Calculated properties

## otherwise H-covered Si(001)-2×1, reaction Ge2H6(g) → Ge2H5* + H* (dissociative adsorption) at neighbouring atoms of two dimers in one row (bare Si and bare Si), 2.36 nm² cell
transition-state theory on r2SCAN+rVV10 results
remark: this method missed its lab check on barriers; the saddle may be that of another motion
log10 of the reaction rate per free site in s⁻¹ from the gas at 1 Torr and 400 °C: 3.6
log10 of the reaction rate per free site in s⁻¹ from the gas at 1 Torr and 600 °C: 3.1
log10 of the reaction rate per free site in s⁻¹ from the gas at 1 Torr and 800 °C: 2.9
log10 of the reaction rate per free site in s⁻¹ from the gas at 1 Torr and 1000 °C: 2.8
base-10 logarithm of the rate constant (s⁻¹) at 400 °C, with the adsorbed state as the initial state: 11.5
base-10 logarithm of the rate constant (s⁻¹) at 600 °C, with the adsorbed state as the initial state: 11.5

## amorphous SiO2 with 4.1 OH per nm², etch step (*O)SiF3 + NH3(g) → *OH + SiF3(NH2)(g) (NH3 breaking the last Si-O back bond; once the site has reacted with 2 HF), at the Si that starts bonded to F at 1.56, F at 1.57, F at 1.57 and O at 1.60 Å, whose 1.60 Å bond breaks, 1.45 nm² cell
transition-state theory on HSE06-D3(BJ)//r2SCAN+rVV10 with a CCSD(T) cluster correction results
remark: r2SCAN+rVV10 missed its lab check on barriers; a higher saddle may lie on the way; one patch of a glass that a learned potential made; one site of one small amorphous model; the surface is metastable, as it has a lower form
log10 of the reaction rate per free site in s⁻¹ from the gas phase at 1 Torr and 250 °C: -8.0
log10 of the reaction rate per free site in s⁻¹ from the gas phase at 1 Torr and 600 °C: -4.1
log10 of the forward rate constant (s⁻¹) at 25 °C, starting from the adsorbed reactant: -15.9
log10 of the forward rate constant (s⁻¹) at 250 °C, starting from the adsorbed reactant: -3.4
log10 of the forward rate constant (s⁻¹) at 600 °C, starting from the adsorbed reactant: 3.2